[HSE06 on r2SCAN+rVV10 geometries] P42/nmc tetragonal Hf0.5Zr0.5O2 containing 12.5% titanium on the metal sites, clamped to the polar phase's (001) plane at +2% biaxial strain, in its own lowest orientation, one quasi-random Hf14Zr14Ti4O64 cell (remark: the same calculation in r2SCAN+rVV10 missed its lab check; the tetragonal cell is distorted, and is tetragonal only on average): energy relative to the polar Pca21 film = -4.7 meV per formula unit
[r²SCAN] Hf0.5Zr0.5O2:Ce (12.5 cat%) in the monoclinic P21/c phase, clamped to the polar phase's (001) plane at -2% biaxial strain, in its own lowest orientation, one quasi-random Hf14Zr14Ce4O64 cell (remark: not checked against measurements; the monoclinic phase is strongly distorted): energy relative to the polar Pca21 film = -18.4 meV per formula unit
[GGA-PBEsol] polar orthorhombic (Pca21) Hf0.5Zr0.5O2 with Sr on 3.12% of the cation sites and compensating vacancies on 1.56% of the O sites, clamped to the polar phase's (001) plane at +3% biaxial strain, in its own lowest orientation, one quasi-random Zr16Hf15SrO63 cell (remark: not checked against measurements): energy relative to the polar Pca21 film = -23.9 meV per formula unit
[r²SCAN] monoclinic (P21/c) HfO2 with Ca on 6.25% of the cation sites and compensating vacancies on 3.12% of the O sites, clamped to the polar phase's (001) plane at 0% biaxial strain, in its own lowest orientation, one quasi-random Hf30Ca2O62 cell (remark: not checked against measurements): energy relative to the polar Pca21 film = -30.9 meV per formula unit
[LDA] polar orthorhombic (Pca21) ZrO2 with La on 6.25% of the cation sites and Nb on 6.25% of the cation sites, clamped to the polar phase's (001) plane at +2% biaxial strain, in its own lowest orientation, one quasi-random Zr28La2Nb2O64 cell (remark: not checked against measurements): energy relative to the polar Pca21 film = -8.7 meV per formula unit
[r2SCAN+rVV10] HfO2 (polar orthorhombic Pca2₁) doped with Y on 12.5% of the cation sublattice and charge-balanced by vacancies on 3.12% of O sites, clamped to the polar phase's (111) plane at -2% biaxial strain, in its own lowest orientation, one quasi-random Hf28Y4O62 cell (remark: not checked against measurements): energy relative to the polar Pca21 film = -0.2 meV per formula unit
[r2SCAN+rVV10] tetragonal (P42/nmc) HfO2:Gd with Gd at a cation-site fraction of 6.25% and compensating V_O at an O-site fraction of 1.56%, clamped to the polar phase's (001) plane at -1% biaxial strain, in its own lowest orientation, one quasi-random Hf30Gd2O63 cell (remark: this method missed its lab check; the tetragonal cell is distorted, and is tetragonal only on average): energy relative to the polar Pca21 film = 42.1 meV per formula unit
[r2SCAN+rVV10] tetragonal (P42/nmc) ZrO2:Sr with Sr at a cation-site fraction of 6.25% and compensating V_O at an O-site fraction of 3.12%, clamped to the polar phase's (111) plane at 0% biaxial strain, in its own lowest orientation, one quasi-random Zr30Sr2O62 cell (remark: this method missed its lab check): energy relative to the polar Pca21 film = -9.3 meV per formula unit
[GGA-PBEsol] polar orthorhombic (Pca21) HfO2 with N on 3.12% of the anion sites and compensating vacancies on 1.56% of the O sites, clamped to the polar phase's (001) plane at 0% biaxial strain, in its own lowest orientation, Hf32O61N2 cell (remark: not checked against measurements): energy relative to the polar Pca21 film = 0.0 meV per formula unit
[HSE06 on r2SCAN+rVV10 geometries] HfO2:Sr (6.25 cat%) in the monoclinic P21/c phase with compensating V_O on 3.12% of sites, clamped to the polar phase's (001) plane at -2% biaxial strain, in its own lowest orientation, one quasi-random Hf30Sr2O62 cell (remark: not checked against measurements): energy relative to the polar Pca21 film = -12.4 meV per formula unit
[r²SCAN] monoclinic (P21/c) Hf0.5Zr0.5O2 with uncompensated vacancies on 3.12% of the O sites, clamped to the polar phase's (001) plane at -2% biaxial strain, in its own lowest orientation, one quasi-random Hf16Zr16O62 cell (remark: not checked against measurements): energy relative to the polar Pca21 film = -38.0 meV per formula unit
[r2SCAN+rVV10] HfO2 + 6.25 at.% Sn (cation basis), orthorhombic Pbca, antipolar, clamped to the polar phase's (111) plane at +2% biaxial strain, in its own lowest orientation, one quasi-random Hf30Sn2O64 cell (remark: not checked against measurements): energy relative to the polar Pca21 film = -1.7 meV per formula unit
[LDA] ZrO2:Ti (Pca2₁, Ti on 12.5% of cation sites), clamped to the polar phase's (001) plane at 0% biaxial strain, in its own lowest orientation, one quasi-random Zr28Ti4O64 cell (remark: not checked against measurements): energy relative to the polar Pca21 film = 0.0 meV per formula unit
[LDA] monoclinic (P21/c) Hf0.5Zr0.5O2 with Be on 3.12% of the cation sites and compensating vacancies on 1.56% of the O sites, clamped to the polar phase's (001) plane at 0% biaxial strain, in its own lowest orientation, one quasi-random Zr16Hf15BeO63 cell (remark: not checked against measurements): energy relative to the polar Pca21 film = -41.2 meV per formula unit
[r2SCAN+rVV10] ZrO2:Ce (Pca2₁, Ce on 12.5% of cation sites), clamped to the polar phase's (111) plane at -2% biaxial strain, in its own lowest orientation, one quasi-random Zr28Ce4O64 cell (remark: not checked against measurements): energy relative to the polar Pca21 film = -0.4 meV per formula unit
[r2SCAN+rVV10] vacancy-compensated Y-doped ZrO2 in the antipolar Pbca structure, 12.5% Y on cation sites, 3.12% V_O on O sites, clamped to the polar phase's (001) plane at 0% biaxial strain, in its own lowest orientation, one quasi-random Zr28Y4O62 cell (remark: not checked against measurements; a more distorted form of the stress-free polar phase is lower): energy relative to the polar Pca21 film = -17.7 meV per formula unit
[GGA-PBEsol] vacancy-compensated Ba-doped Hf0.5Zr0.5O2 in the antipolar Pbca structure, 3.12% Ba on cation sites, 1.56% V_O on O sites, clamped to the polar phase's (001) plane at +1% biaxial strain, in its own lowest orientation, one quasi-random Zr16Hf15BaO63 cell (remark: not checked against measurements): energy relative to the polar Pca21 film = -19.0 meV per formula unit
[HSE06 on r2SCAN+rVV10 geometries] vacancy-compensated Ba-doped ZrO2 in the antipolar Pbca structure, 6.25% Ba on cation sites, 3.12% V_O on O sites, clamped to the polar phase's (111) plane at +2% biaxial strain, in its own lowest orientation, one quasi-random Zr30Ba2O62 cell (remark: not checked against measurements; the polar phase is strongly distorted): energy relative to the polar Pca21 film = 2.2 meV per formula unit
[r²SCAN] vacancy-compensated Sc-doped HfO2 in the antipolar Pbca structure, 6.25% Sc on cation sites, 1.56% V_O on O sites, clamped to the polar phase's (111) plane at +3% biaxial strain, in its own lowest orientation, one quasi-random Hf30Sc2O63 cell (remark: not checked against measurements): energy relative to the polar Pca21 film = 13.8 meV per formula unit
[r2SCAN+rVV10] Hf0.5Zr0.5O2 (polar orthorhombic Pca2₁) doped with La on 12.5% of the cation sublattice and charge-balanced by vacancies on 3.12% of O sites, clamped to the polar phase's (001) plane at 0% biaxial strain, in its own lowest orientation, one quasi-random Hf14Zr14La4O62 cell (remark: not checked against measurements): energy relative to the polar Pca21 film = 0.0 meV per formula unit
[GGA-PBEsol] ZrO2:Ga (6.25 cat%) in the monoclinic P21/c phase with compensating V_O on 1.56% of sites, clamped to the polar phase's (001) plane at -1% biaxial strain, in its own lowest orientation, one quasi-random Zr30Ga2O63 cell (remark: not checked against measurements): energy relative to the polar Pca21 film = -36.0 meV per formula unit
[LDA] P42/nmc tetragonal HfO2 containing 12.5% titanium on the metal sites, clamped to the polar phase's (111) plane at 0% biaxial strain, in its own lowest orientation, one quasi-random Hf28Ti4O64 cell (remark: the same calculation in r2SCAN+rVV10 missed its lab check; the tetragonal cell is distorted, and is tetragonal only on average): energy relative to the polar Pca21 film = 37.3 meV per formula unit
[LDA] oxygen-deficient tetragonal ZrO2 (P42/nmc), 1.56% of O sites vacant with no charge compensation, clamped to the polar phase's (001) plane at -2% biaxial strain, in its own lowest orientation, Zr32O63 cell (remark: the same calculation in r2SCAN+rVV10 missed its lab check): energy relative to the polar Pca21 film = -7.9 meV per formula unit
[GGA-PBEsol] tetragonal (P42/nmc) HfO2:Er with Er at a cation-site fraction of 6.25% and compensating V_O at an O-site fraction of 1.56%, clamped to the polar phase's (111) plane at -2% biaxial strain, in its own lowest orientation, one quasi-random Hf30Er2O63 cell (remark: the same calculation in r2SCAN+rVV10 missed its lab check; the tetragonal cell is distorted, and is tetragonal only on average): energy relative to the polar Pca21 film = 15.7 meV per formula unit